1. HfO2(-111) (monoclinic), bare then modified, O ⟶ 2 F at 5.3 nm⁻², recoil ejection of HfF4 from the surface, one trajectory at a recoil energy of 15.76 eV, collective outward-normal kick to HfF4 including bridging ligands, 3 Hf-O, 1 Hf-F and 4 F-Hf surface bonds, Hf 1.86 Å below the highest atom, 1.31 nm² cell, 0 K, departing species defined as the kicked atoms and any ligands hanging on them, excluding any that split off: r²SCAN molecular dynamics (remark: may be off, as the trajectory didn't conserve energy well) vertical rise of the escaping fragment at 153.32 fs 3.51 Å, vertical rise of the escaping fragment at 189.13 fs 4.03 Å, vertical rise of the escaping fragment at 228.13 fs 4.52 Å, vertical rise of the escaping fragment at 272.27 fs 5.03 Å
2. initially bare Mo(110), then modified (added H: 4.8 per nm²), recoil ejection of MoH from the surface, kick along the outward normal to the group MoH as a whole with ligands that it shared with its neighbours, which has 10 Mo-Mo, 1 Mo-H and 2 H-Mo bonds to the surface and whose Mo lies 1.10 Å below the highest atom, 0.84 nm² cell at 0 K, one trajectory after a recoil of 7.958 eV, the departing fragment being the kicked atoms with any ligands that hung on them, less any that have broken away: r²SCAN molecular dynamics vertical rise of the escaping fragment at 13.99 fs 0.54 Å, vertical rise of the escaping fragment at 27.19 fs 1.00 Å, vertical rise of the escaping fragment at 44.79 fs 1.56 Å, vertical rise of the escaping fragment at 62.39 fs 2.04 Å, vertical rise of the escaping fragment at 84.39 fs 2.53 Å, vertical rise of the escaping fragment at 110.79 fs 3.00 Å